Simulation summary

When La5P4S (I4/mmm) is calculated with r2SCAN+rVV10, the interband part of Im ε(ω) at a photon energy of 3 eV is 6.2 and the interband part of Im ε(ω) at a photon energy of 5 eV is 6.5.
When TaPd6Au (P4/mmm) is calculated with r2SCAN meta-GGA, the interband part of Im ε(ω) at a photon energy of 3 eV is 18 and the interband part of Im ε(ω) at a photon energy of 5 eV is 6.4.
When NiSn₂ (Fm3̄m) is calculated with r2SCAN meta-GGA, the interband part of Im ε(ω) at a photon energy of 0.5 eV is 14, the interband part of Im ε(ω) at a photon energy of 0.75 eV is 12, the interband part of Im ε(ω) at a photon energy of 1 eV is 14, the interband part of Im ε(ω) at a photon energy of 1.25 eV is 17, the interband part of Im ε(ω) at a photon energy of 1.5 eV is 24 and the interband part of Im ε(ω) at a photon energy of 2 eV is 41.
We ran r2SCAN meta-GGA on Ca₂ScPt₇Si₃ (I4̄m2) and found that its interband part of Im ε(ω) at a photon energy of 3 eV is 13 and its interband part of Im ε(ω) at a photon energy of 5 eV is 7.8.
When CaPt₂Al₅ (Immm) is calculated with r2SCAN meta-GGA, the interband part of Im ε(ω) at a photon energy of 0.5 eV is 38, the interband part of Im ε(ω) at a photon energy of 0.75 eV is 37, the interband part of Im ε(ω) at a photon energy of 1 eV is 32, the interband part of Im ε(ω) at a photon energy of 1.25 eV is 35, the interband part of Im ε(ω) at a photon energy of 1.5 eV is 29 and the interband part of Im ε(ω) at a photon energy of 2 eV is 18.
We ran r2SCAN meta-GGA on Zr₆AuZn₅ (Immm) and found that its interband part of Im ε(ω) at a photon energy of 3 eV is 14 and its interband part of Im ε(ω) at a photon energy of 5 eV is 7.3.
We ran r2SCAN meta-GGA on Zr₄PtCu (P4/mmm) and found that its interband part of Im ε(ω) at a photon energy of 0.5 eV is 75, its interband part of Im ε(ω) at a photon energy of 0.75 eV is 64, its interband part of Im ε(ω) at a photon energy of 1 eV is 44, its interband part of Im ε(ω) at a photon energy of 1.25 eV is 34, its interband part of Im ε(ω) at a photon energy of 1.5 eV is 25 and its interband part of Im ε(ω) at a photon energy of 2 eV is 30.
We ran r2SCAN+rVV10 on Cs₃Pb₂Br₉ (P3̄m1) and found that its interband part of Im ε(ω) at a photon energy of 3 eV is 3.7 and its interband part of Im ε(ω) at a photon energy of 5 eV is 3.2.
We ran r2SCAN meta-GGA on MgTiNiIr (F4̄3m) and found that its interband part of Im ε(ω) at a photon energy of 3 eV is 17 and its interband part of Im ε(ω) at a photon energy of 5 eV is 8.6.
When HfZrIr4Zn2 (P4/mmm) is calculated with r2SCAN meta-GGA, the interband part of Im ε(ω) at a photon energy of 0.5 eV is 53, the interband part of Im ε(ω) at a photon energy of 0.75 eV is 46, the interband part of Im ε(ω) at a photon energy of 1 eV is 44, the interband part of Im ε(ω) at a photon energy of 1.25 eV is 41, the interband part of Im ε(ω) at a photon energy of 1.5 eV is 40 and the interband part of Im ε(ω) at a photon energy of 2 eV is 22.
We ran r2SCAN meta-GGA on Sc₃Ni₇Al₂ (R3̄m) and found that its interband part of Im ε(ω) at a photon energy of 0.5 eV is 91, its interband part of Im ε(ω) at a photon energy of 0.75 eV is 57, its interband part of Im ε(ω) at a photon energy of 1 eV is 43, its interband part of Im ε(ω) at a photon energy of 1.25 eV is 34, its interband part of Im ε(ω) at a photon energy of 1.5 eV is 34 and its interband part of Im ε(ω) at a photon energy of 2 eV is 15.
When SrCaIr₂Si₂ (P4mm) is calculated with r2SCAN meta-GGA, the interband part of Im ε(ω) at a photon energy of 0.5 eV is 18, the interband part of Im ε(ω) at a photon energy of 0.75 eV is 11, the interband part of Im ε(ω) at a photon energy of 1 eV is 11, the interband part of Im ε(ω) at a photon energy of 1.25 eV is 13, the interband part of Im ε(ω) at a photon energy of 1.5 eV is 13 and the interband part of Im ε(ω) at a photon energy of 2 eV is 12.
When PdPt₃Au (C2/m) is calculated with r2SCAN meta-GGA, the interband part of Im ε(ω) at a photon energy of 0.5 eV is 223, the interband part of Im ε(ω) at a photon energy of 0.75 eV is 122, the interband part of Im ε(ω) at a photon energy of 1 eV is 59, the interband part of Im ε(ω) at a photon energy of 1.25 eV is 37, the interband part of Im ε(ω) at a photon energy of 1.5 eV is 26 and the interband part of Im ε(ω) at a photon energy of 2 eV is 16.
We ran r2SCAN+rVV10 on CuPt-ordered InGaSb₂ and found that its interband part of Im ε(ω) at a photon energy of 0.5 eV is 2.4, its interband part of Im ε(ω) at a photon energy of 0.75 eV is 2.0, its interband part of Im ε(ω) at a photon energy of 1 eV is 2.1, its interband part of Im ε(ω) at a photon energy of 1.25 eV is 3.1, its interband part of Im ε(ω) at a photon energy of 1.5 eV is 7.3 and its interband part of Im ε(ω) at a photon energy of 2 eV is 14.
We ran r2SCAN meta-GGA on Pd2PtSe4 (Imma) and found that its interband part of Im ε(ω) at a photon energy of 0.5 eV is 22, its interband part of Im ε(ω) at a photon energy of 0.75 eV is 32, its interband part of Im ε(ω) at a photon energy of 1 eV is 33, its interband part of Im ε(ω) at a photon energy of 1.25 eV is 28, its interband part of Im ε(ω) at a photon energy of 1.5 eV is 30 and its interband part of Im ε(ω) at a photon energy of 2 eV is 21.
We ran r2SCAN meta-GGA on Ba₂Pd₆GeSb (C2/m) and found that its interband part of Im ε(ω) at a photon energy of 0.5 eV is 41, its interband part of Im ε(ω) at a photon energy of 0.75 eV is 28, its interband part of Im ε(ω) at a photon energy of 1 eV is 18, its interband part of Im ε(ω) at a photon energy of 1.25 eV is 18, its interband part of Im ε(ω) at a photon energy of 1.5 eV is 16 and its interband part of Im ε(ω) at a photon energy of 2 eV is 17.
When Y5TiP6 (C2/m) is calculated with r2SCAN meta-GGA, the interband part of Im ε(ω) at a photon energy of 3 eV is 11 and the interband part of Im ε(ω) at a photon energy of 5 eV is 8.5.
When MgAg₆In (Amm2) is calculated with r2SCAN meta-GGA, the interband part of Im ε(ω) at a photon energy of 3 eV is 4.3 and the interband part of Im ε(ω) at a photon energy of 5 eV is 3.6.
We ran r2SCAN meta-GGA on ZrPd₆Au₂ (P4₂/mnm) and found that its interband part of Im ε(ω) at a photon energy of 0.5 eV is 51, its interband part of Im ε(ω) at a photon energy of 0.75 eV is 31, its interband part of Im ε(ω) at a photon energy of 1 eV is 26, its interband part of Im ε(ω) at a photon energy of 1.25 eV is 26, its interband part of Im ε(ω) at a photon energy of 1.5 eV is 27 and its interband part of Im ε(ω) at a photon energy of 2 eV is 23.
We ran r2SCAN meta-GGA on AlB2-type thorium disilicide and found that its interband part of Im ε(ω) at a photon energy of 3 eV is 8.7 and its interband part of Im ε(ω) at a photon energy of 5 eV is 10.
We ran r2SCAN meta-GGA on CaYbZn4 (Imm2) and found that its interband part of Im ε(ω) at a photon energy of 0.5 eV is 100, its interband part of Im ε(ω) at a photon energy of 0.75 eV is 70, its interband part of Im ε(ω) at a photon energy of 1 eV is 39, its interband part of Im ε(ω) at a photon energy of 1.25 eV is 26, its interband part of Im ε(ω) at a photon energy of 1.5 eV is 23 and its interband part of Im ε(ω) at a photon energy of 2 eV is 19.
When CaPdAg3 (P21/m) is calculated with r2SCAN meta-GGA, the interband part of Im ε(ω) at a photon energy of 0.5 eV is 56, the interband part of Im ε(ω) at a photon energy of 0.75 eV is 38, the interband part of Im ε(ω) at a photon energy of 1 eV is 28, the interband part of Im ε(ω) at a photon energy of 1.25 eV is 17, the interband part of Im ε(ω) at a photon energy of 1.5 eV is 11 and the interband part of Im ε(ω) at a photon energy of 2 eV is 6.9.
We ran r2SCAN meta-GGA on NbCoP₂ (Pnma) and found that its interband part of Im ε(ω) at a photon energy of 0.5 eV is 60, its interband part of Im ε(ω) at a photon energy of 0.75 eV is 34, its interband part of Im ε(ω) at a photon energy of 1 eV is 27, its interband part of Im ε(ω) at a photon energy of 1.25 eV is 19, its interband part of Im ε(ω) at a photon energy of 1.5 eV is 16 and its interband part of Im ε(ω) at a photon energy of 2 eV is 17.
We ran r2SCAN meta-GGA on Ba₂Ag₂Ga₃ (C2/m) and found that its interband part of Im ε(ω) at a photon energy of 3 eV is 9.5 and its interband part of Im ε(ω) at a photon energy of 5 eV is 4.6.
When MnRu₂Zn (P4/mmm) is calculated with r2SCAN meta-GGA, the interband part of Im ε(ω) at a photon energy of 0.5 eV is 52, the interband part of Im ε(ω) at a photon energy of 0.75 eV is 58, the interband part of Im ε(ω) at a photon energy of 1 eV is 50, the interband part of Im ε(ω) at a photon energy of 1.25 eV is 53, the interband part of Im ε(ω) at a photon energy of 1.5 eV is 41 and the interband part of Im ε(ω) at a photon energy of 2 eV is 25.
When CsScCl3 (P63/mmc) is calculated with r2SCAN+rVV10, the interband part of Im ε(ω) at a photon energy of 3 eV is 0.21 and the interband part of Im ε(ω) at a photon energy of 5 eV is 0.28.
When Zr₂ZnSi (Amm2) is calculated with r2SCAN meta-GGA, the interband part of Im ε(ω) at a photon energy of 3 eV is 12 and the interband part of Im ε(ω) at a photon energy of 5 eV is 7.9.
We ran r2SCAN meta-GGA on CaYMgZn (P4mm) and found that its interband part of Im ε(ω) at a photon energy of 0.5 eV is 73, its interband part of Im ε(ω) at a photon energy of 0.75 eV is 43, its interband part of Im ε(ω) at a photon energy of 1 eV is 26, its interband part of Im ε(ω) at a photon energy of 1.25 eV is 20, its interband part of Im ε(ω) at a photon energy of 1.5 eV is 15 and its interband part of Im ε(ω) at a photon energy of 2 eV is 12.
When BaPd₄In₂Sn (R3̄m) is calculated with r2SCAN meta-GGA, the interband part of Im ε(ω) at a photon energy of 3 eV is 7.8 and the interband part of Im ε(ω) at a photon energy of 5 eV is 5.1.
When Y₃Ga₈Al₃ (Immm) is calculated with r2SCAN meta-GGA, the interband part of Im ε(ω) at a photon energy of 3 eV is 19 and the interband part of Im ε(ω) at a photon energy of 5 eV is 6.9.
When Nb₃Mo₄Cr (P4/mmm) is calculated with r2SCAN meta-GGA, the interband part of Im ε(ω) at a photon energy of 3 eV is 20 and the interband part of Im ε(ω) at a photon energy of 5 eV is 17.
We ran r2SCAN meta-GGA on LaYCuGa (F-43m) and found that its interband part of Im ε(ω) at a photon energy of 0.5 eV is 33, its interband part of Im ε(ω) at a photon energy of 0.75 eV is 78, its interband part of Im ε(ω) at a photon energy of 1 eV is 34, its interband part of Im ε(ω) at a photon energy of 1.25 eV is 26, its interband part of Im ε(ω) at a photon energy of 1.5 eV is 24 and its interband part of Im ε(ω) at a photon energy of 2 eV is 16.